First-principles data

1. cubic Y2O3 (space group Ia-3), Zn on Y's site, charge +1, spin 1, on the Y site with 6 O at a mean 2.28 Å, about C2 symmetry, nucleus: Y with 6 O at 2.21 to 2.34 Å, 2.34 Å from the atom with the most spin, mean of 2 alike: DD-PBE0 on HSE06 geometries (remark: a lower, rearranged state exists; the isotropic part lacks core polarization) A_iso(⁸⁹Y) 2.99 MHz, Y-89 axial HFCC b (A∥ = a_iso + 2b) -0.06 MHz